Simulation summary

With DFT-r2SCAN, we obtain for SrPtSn2Si (I4mm) (remark: metallic, and in good metals electrons carry most of the heat) a bulk over shear modulus of 2.16, a longitudinal sound speed of 4.04 km/s, a transverse sound speed of 2.16 km/s, a mean sound speed of 2.42 km/s, a Debye temperature of 251 K and a minimum lattice thermal conductivity of 0.57 W/(m K). With r2SCAN+rVV10, we obtain for CrTeSe (P3m1) (remark: metallic, and in good metals electrons carry most of the heat) a bulk over shear modulus of 2.39, a longitudinal sound speed of 3.14 km/s, a transverse sound speed of 1.63 km/s, a mean sound speed of 1.82 km/s, a Debye temperature of 190 K and a minimum lattice thermal conductivity of 0.44 W/(m K).